Simulation summary

Calculations on a Cl atom (in Cl3Hf; bonded to Hf) of the adsorbed product of the step O-H* + HfCl4 → O-HfCl3* + HCl on Al2O3(1-102) (α phase, hydroxylated, terminal OH: 4.1 nm⁻², bridging OH: 4.1 nm⁻²) (at a coverage of 0.82/nm²) with r²SCAN on r²SCAN+rVV10 geometries (remark: the product may have lower forms) yield a Bader charge of Cl (ground state) of -0.64 e, a Bader charge of Cl (with the core hole, counting its charge) of 0.09 e and an adsorbate's gain of Bader electrons with the core hole (which overstates the charge transfer) of 0.23. With r²SCAN on r²SCAN+rVV10 geometries, we obtain for a Cl atom (bonded to Ta; one of 5 alike) of intact adsorbed TaCl5 on dehydrated amorphous SiO2 with strained, exposed Si sites and 1.4 free OH/nm² (at a coverage of 0.69/nm²) (remark: one small patch, and a learned potential made the glass; the surface is metastable, as it has a lower form; at best metastable, as a reacted form is lower; a bond of the surface opens) a Bader charge of Cl (ground state) of -0.53 e, a Bader charge of Cl (with the core hole, counting its charge) of 0.10 e, an adsorbate's gain of Bader electrons with the core hole (which overstates the charge transfer) of 0.15 and a range of the initial-state Cl 2p3/2 shifts over the like atoms (highest less lowest) of 0.18 eV. Calculations on a Cl atom (bonded to 3 Ru of the surface) of adsorbed atomic Cl on bare Ru(0001) surface (at a coverage of 0.99/nm²) with r²SCAN on r²SCAN+rVV10 geometries yield a Bader charge of Cl (ground state) of -0.47 e, a Bader charge of Cl (with the core hole, counting its charge) of -0.03 e and an adsorbate's gain of Bader electrons with the core hole (which overstates the charge transfer) of 0.56. With r²SCAN on r²SCAN+rVV10 geometries, we obtain for a Cl atom (in Cl3Hf; bonded to Hf, and to Ir of the surface) of the adsorbed product of the step HfCl4 → HfCl3* + Cl* on bare Ir(111) surface (at a coverage of 0.98/nm²) (remark: the product may have lower forms) a Bader charge of Cl (ground state) of -0.53 e, a Bader charge of Cl (with the core hole, counting its charge) of 0.00 e and an adsorbate's gain of Bader electrons with the core hole (which overstates the charge transfer) of 0.60. With r²SCAN on r²SCAN+rVV10 geometries, we obtain for a Cl atom (in Cl4Ta; bonded to Ta; accepting an H bond from O) of the adsorbed product of the step O-H* + TaCl5 → O-TaCl4* + HCl on hydroxylated monoclinic HfO2(001) surface (7.6 bridging OH/nm²) (at a coverage of 0.95/nm²) (remark: the product may have lower forms) a Bader charge of Cl (ground state) of -0.62 e, a Bader charge of Cl (with the core hole, counting its charge) of 0.06 e and an adsorbate's gain of Bader electrons with the core hole (which overstates the charge transfer) of 0.23. Calculations on the bound vacancy–chlorine pair in cubic Mo (Im-3m, #229) (Cl coordinated by 9 Mo) with DFT-r2SCAN yield a Bader charge of Cl of -0.80 e and a Bader volume of Cl of 15.1 Å³. With r²SCAN on r²SCAN+rVV10 geometries, we obtain for a Cl atom (bonded to Si of the surface) of reacted GeCl4 (split into Cl3Ge (on Si) and Cl (on Si)) on H-terminated Si(100)-(2×1) (one H per dimer atom) (at a coverage of 0.85/nm²) (remark: other products may be lower) a Bader charge of Cl (ground state) of -0.76 e, a Bader charge of Cl (with the core hole, counting its charge) of -0.04 e and an adsorbate's gain of Bader electrons with the core hole (which overstates the charge transfer) of 0.21. With r²SCAN on r²SCAN+rVV10 geometries, we obtain for a Cl atom (bonded to Mo, and to Al of the surface; Cl-Mo 2.46 Å, Cl-surface Al 2.31 Å; one of 2 alike) of intact adsorbed MoOCl4 on clean (110) surface of NiAl (at a coverage of 1.08/nm²) (remark: may be in another magnetic state; at best metastable, as a reacted form is lower) a Bader charge of Cl (ground state) of -0.70 e, a Bader charge of Cl (with the core hole, counting its charge) of -0.09 e, an adsorbate's gain of Bader electrons with the core hole (which overstates the charge transfer) of 0.61 and a range of the initial-state Cl 2p3/2 shifts over the like atoms (highest less lowest) of 0.06 eV. With r²SCAN on r²SCAN+rVV10 geometries, we obtain for a Cl atom (bonded to W, and to Ru of the surface; one of 2 alike) of intact adsorbed WCl6 on clean (110) surface of RuAl (at a coverage of 1.00/nm²) (remark: at best metastable, as a reacted form is lower) a Bader charge of Cl (ground state) of -0.53 e, a Bader charge of Cl (with the core hole, counting its charge) of -0.05 e and an adsorbate's gain of Bader electrons with the core hole (which overstates the charge transfer) of 0.73. With r²SCAN on r²SCAN+rVV10 geometries, we obtain for a Cl atom (bonded to Mo) of intact adsorbed MoCl5 on bare Cu(111) surface (at a coverage of 1.14/nm²) a Bader charge of Cl (ground state) of -0.50 e. With r²SCAN on r²SCAN+rVV10 geometries, we obtain for a Cl atom (bonded to In; accepting an H bond from O; one of 2 alike) of intact adsorbed InCl3 on a-InGaZnO4 with OH coverage of 6.9 nm⁻² (at a coverage of 0.86/nm²) (remark: one small patch, and a learned potential made the glass; the surface is metastable, as it has a lower form; partly dissociated, with a bond stretched by over 18%; a bond of the surface opens) a Bader charge of Cl (ground state) of -0.59 e, a Bader charge of Cl (with the core hole, counting its charge) of 0.10 e, an adsorbate's gain of Bader electrons with the core hole (which overstates the charge transfer) of 0.21 and a range of the initial-state Cl 2p3/2 shifts over the like atoms (highest less lowest) of 0.15 eV.